Computed values

compound; system; functional; remark; adsorption energy of the intact molecule, negative when bound [eV]
bare W(110) surface; "MoF6 adsorbed on a full inhibitor layer of pyridine (bound by pyridine → C5H4N* + ½ H2; 4.7 per nm²), cell footprint 1.48 nm²"; rev-vdW-DF2//r²SCAN+rVV10; "not checked against measurements; the adsorbed precursor is ionized, so this holds only at about one per cell"; -1.77